Cs₂NiICl₆ in I4/mmm, no. 139
functional: r²SCAN+U+rVV10
formation energy: -1.2 eV/atom

Cs₂SbAs in Imm2, no. 44
functional: r²SCAN+rVV10
nearest neighbours (Sb–As): 2.69 Å
nearest neighbours (Cs–As): 3.64 Å